Q: What does r²SCAN give for the (10-11) face of LiTaO3 (R3c) (LiNbO3-type structure, 16.9 Å slab, relaxed in the 1×1 cell, a corrugated cut whose sides interlock by 0.60 Å, with O outermost on both sides, on one of the slab's two faces, for the outermost O atom) (remark: may depend on the slab's thickness; the slab may have begun to change phase, so it may depend on the thickness)?
A: The atomic displacement along the outward surface normal from the bulk-truncated position is -0.05 Å, the in-plane displacement from the bulk position is 1.95 Å, the q_Bader is -1.19 e and the d_min(O-Ta) is 1.792 Å.

Q: What does GGA-PBEsol give for the open step along [11-2] on the (111) surface of Pt (Fm-3m) (unreconstructed, one layer high, from the vicinal (132) surface with terraces 5.5 Å wide, for the Pt atom with 9 neighbours within 3.32 Å)?
A: The outward displacement from the bulk position normal to the vicinal surface is 0.00 Å, the average bond length change relative to bulk is -0.9 % and the occupied d-band center relative to the Fermi level is -2.87 eV.